Rh$_2$Si(102) surface (space group Pnma) (outer planes as cut: Rh/Rh/Rh/Rh at depths of 0.0/0.2/0.3/0.5 Å, axes: 5.5 × 3.9 × 7.4 Å) was studied in rev-vdW-DF2 (remark: not checked against measurements), where its workfunction equals 5.0 eV.
A vacancy of La in hexagonal La2O3 (space group P-3m1) (net spin 1 μB at charge 0 and 0 μB at charge -1, in a metastable form at charge 0) was studied in HISS (remark: the same atoms are lower as another defect; the host itself traps this carrier about as well; this method missed its lab check), where its (-/0) CTL above the VBM equals 1.25 eV and its (-/0) CTL below the CBM equals 4.64 eV.
Within CCSD(T)//ωB97X-D3(BJ), the gas-phase dissociative ionization e⁻ + AlCl2(OMe) → AlCl2 + OCH3⁺ (rearranged) + 2 e⁻ (remark: not checked against measurements) is found to have a thermochemical threshold E$_{th}$(0 K) of 12.07 eV.
anti-post-perovskite V$_3$PN (r2SCAN structure, axes a < c < b) was studied in HSE06 + Boltzmann transport with a constant mean free path (remark: the same calculation in r2SCAN missed its lab check), where its low-field ordinary Hall constant at 295 K for a field applied along the a direction (positive if hole-like) equals -1.88 ×10⁻¹⁰ m³/C, its low-field Hall coefficient R$_0$ for H ∥ b at T = 295 K equals -4.03 ×10⁻¹⁰ m³/C, its R$_H$ (ordinary, B → 0, B ∥ c, T = 295 K, negative if electron-like) equals -4.49 ×10⁻¹⁰ m³/C and its ordinary Hall coefficient R$_0$ in the weak-field limit at 295 K, averaged over directions (negative for electron-like carriers) equals -3.46 ×10⁻¹⁰ m³/C.
Within DFT (r2SCAN), an aluminum dopant on a silicon site (AlSi) in zinc-blende silicon carbide (in its lowest form at each charge) (remark: not checked against measurements) is found to have an elastic dipole P at charge -1, Fermi level at the valence band maximum, with P$_{ij}$ = P δ$_{ij}$ (positive for expansion of the host) of 5.3 eV.
Within DFT (r2SCAN), the coherent twin boundary on (111) in Al$_3$Sc (scandium trialuminide) (space group Pm$\bar{3}$m) (under 3% tensile strain along the plane's normal, counting the work against that constant stress) (remark: rough) is found to have a dilatation normal to the fault plane of -0.04 Å.
Within HSE06 on r2SCAN geometries, an O atom (bonded to 2 In and 1 Ga; 1.62 Å from the defect) at interstitial H (charge -1; as a hydroxyl; nearest metals Ga at 2.5 Å, Ga at 2.6 Å, Ga at 2.6 Å, In at 2.9 Å and In at 2.9 Å) in amorphous mixed oxide of indium, gallium and zinc in the atomic proportions 2:3:1 (remark: such values missed their lab check; a learned potential made the glass; it may ionize in a larger cell; metals trap two of the electrons, and in HSE06 such forms are almost never as stable as charge +1) is found to have a ¹⁷O QCC (C_Q) of 3.90 MHz.
Within DFT (PBEsol), the band of the antisymmetric C-H stretch of CH3 bonded to Si (4 modes per cell) at the reacting site after the step O-H* + SiMe2(NMe2)2 → O-SiMe2(NMe2)* + HNMe2 on α-cristobalite SiO$_2$(101) surface with 4.9 single silanol groups per nm² (1.6 nm² cell) (remark: the product may have lower forms) is found to have an average interatomic distance in the bonds that stretch of 1.103 Å.
A Ga atom (neighbours O at 1.85, 1.92, 1.94, 2.01 and 2.02 Å; nearest metal Ga at 3.01 Å; 4.06 Å from the defect) at an O vacancy (charge +1; the missing O was bonded to 3 Ga; nearest metals Ga at 1.5 Å, Ga at 1.9 Å, Ga at 2.2 Å, Ga at 3.2 Å and Ga at 3.6 Å) in amorphous Ga-Zn mixed oxide with a molar Ga-to-Zn ratio of 5:1 was studied in LAK on r2SCAN geometries (remark: not checked against measurements; a learned potential made the glass; the isotropic part lacks core polarization; this form is never the stable one in HSE06), where its ⁶⁹Ga isotropic hyperfine coupling constant equals 26.4 MHz, its smallest-magnitude principal component of the ⁶⁹Ga HFC tensor equals 23.8 MHz, its principal ⁶⁹Ga HFCC (middle in magnitude) equals 24.2 MHz and its ⁶⁹Ga hyperfine coupling A$_{zz}$ (largest-magnitude principal value) equals 31.2 MHz.
Nb/1T-PtSe$_2$ monolayer with one upper-face Se monovacancy (one Nb atom, no substrate) was studied in rev-vdW-DF2 on r2SCAN+rVV10 geometries (remark: the same calculation in r2SCAN+rVV10 missed its lab check; a lower state that displaces an atom of the sheet isn't counted), where its binding energy at the global-minimum site with respect to the free atom, positive if bound equals 6.49 eV.
Within RPBE//rev-vdW-DF2, adsorbed cyclo[C(CH$_2$CH$_3$)(Si)CHCHCHCH] on the Si-terminated IrSi(011) surface (axes b < a < c) (remark: the same calculation in rev-vdW-DF2 missed its lab check) is found to have an E$_{form}$ (ref. CH$_4$(g), SiH$_4$(g), H$_2$(g)) of 7.50 eV.
Within RPBE, HI/(2×2)-O/Ru(0001) with a quarter monolayer of hcp-site O (coverage 0.99 per nm², intact) (remark: at best metastable, as a reacted form is lower in r2SCAN+rVV10) is found to have a shortest bond from adsorbate I to surface Ru of 2.81 Å.